{"compound": "WMo2", "space_group": "P-1", "system": "(010)-plane biaxial strain: +3%", "method": "HSE06", "remark": "without LO-TO splitting", "highest zone-center phonon frequency [cm⁻¹]": 262}
{"compound": "SrLaAu2P2", "space_group": "P-3m1", "system": "-3.6% strain applied along the [11-20] axis", "method": "r2SCAN", "remark": "without LO-TO splitting", "highest zone-center phonon frequency [cm⁻¹]": 262}